First-principles data

Mg3BN3 (space group P4/mmm) / DFT-HSE06 / theoretical smallest direct gap: 1.592 eV